Q: What does r2SCAN meta-GGA give for Pd3Ta2 (space group Fmmm, no. 69)?
A: The average volume per atom is 15.9 A^3/atom.

Task: estimate the GFN1-xTB (tight binding) result for CuAg3Cl4 (space group I-42m, no. 121) (remark: doubtful).
Answer: hole effective mass (harmonic mean over directions) 4.954 m₀

Q: What does HSE06 hybrid DFT give for Ba3SnS4 (space group Pmm2) (at 4 GPa)?
A: The average volume per atom is 27.7 A^3/atom.

Task: estimate the DFT (PBEsol) result for CsRb3H4Se4 (space group P1).
Answer: electron effective mass 0.33 m₀

Task: estimate the r2SCAN meta-GGA result for GaAlIn2As2Sb2 (space group Pm, no. 6) (+3% equibiaxial strain in (001), other strain components zero) (remark: without LO-TO splitting).
Answer: highest phonon wavenumber at q = 0 (without LO–TO splitting) 307 cm-1

Q: What does HSE06+D3(BJ) give for hafnium ditelluride (space group P-3m1, no. 164) (at 1 GPa)?
A: The average volume per atom is 27.4 A^3/atom.

Task: estimate the OFR2 result for InTi2N MAX phase.
Answer: average volume per atom 14.1 A^3/atom

Task: estimate the DFT (PBEsol) result for ZrAgPdAu (space group Pmmm) (remark: without LO-TO splitting).
Answer: highest phonon wavenumber at q = 0 (without LO–TO splitting) 175 cm-1

Task: estimate the SevenNet-l3i5 (machine-learned potential) result for Pb5S3Se2 (space group R-3m) (-1.5% uniaxial strain along [0001]) (remark: without LO-TO splitting).
Answer: highest phonon wavenumber at q = 0 (without LO–TO splitting) 224 cm-1

Q: What does HSE06 hybrid DFT give for Al3IrHf2 (space group R-3m, no. 166) (remark: doubtful: it includes the strain energy of another functional's geometry)?
A: The formation energy is -0.79 eV atom⁻¹.

Q: What does PET-MAD-S 1.6 (machine-learned potential) give for Ag2La2Mg2Si3Ge (space group C2, no. 5) (remark: without LO-TO splitting)?
A: The highest phonon wavenumber at q = 0 (without LO–TO splitting) is 384 cm-1.

Q: What does DFT (PBEsol) give for Al3In2P4As (space group R3m, no. 160) (at the lattice parameters of In2Ga3P4As) (remark: without LO-TO splitting)?
A: The highest phonon wavenumber at q = 0 (without LO–TO splitting) is 437 cm-1.

Q: What does HISS give for PbSn2Ba6Ge3 (space group C2, no. 5)?
A: The computed energy gap is 0.00 eV.

Task: estimate the OFR2 result for MoIr2Cu (space group P4/mmm).
Answer: formation energy -0.12 eV atom⁻¹

Task: estimate the DFT (PBEsol) result for PbMg4Te2SSe2 (space group Cm).
Answer: mean high-frequency relative permittivity 9.561 and long-wavelength refractive index n∞ averaged over polarisation directions 3.092

Q: What does CAM-B3LYP give for Ga3AgAs2Se2 (space group P-4m2, no. 115) (+1.2% isotropic strain within the (110) plane)?
A: The computed Eg (direct) is 3.150 eV, the strain-induced change in total energy is 2.067 meV/atom and the mean in-plane normal stress in the tension-positive convention is 1.131 GPa.